Calculated properties

Q: What does mBEEF give for AlB2-type magnesium diboride [P6/mmm]?
A: The DOS within ~0.4 eV of E_F is 0.211 states/eV per atom.